Simulation summary

Within DFT (PBEsol), Pb2ZrTiO6 (space group P4/mmm) is found to have a bulk modulus of 179 GPa. In experiments on PbZr0.5Ti0.5O3 (alloy), the bulk modulus is 76 GPa (ceramic, sample possibly porous).
Within PET-MAD-S 1.6 (machine-learned potential), Br1 Ge4 I1 Sb2 (space group Cm) is found to have a bulk modulus of 32 GPa.